Computed values

Compound; Space group; experimental value; Theory; Result
Na17CaMg18RhBi17; P4mm; -; r2SCAN+rVV10; "density 4.97 g/cm³; energy above competing phases 43 meV/atom; cohesive energy 2.40 eV/atom; states at Fermi level 0.04 per eV per atom"
Sr4LiB3N6; No. 229; density 3.797 g/cm³ (cubic, X-ray density); DFT (r2SCAN); "density 3.81 g/cm³; energy above competing phases -39 meV/atom; cohesive energy 5.28 eV/atom"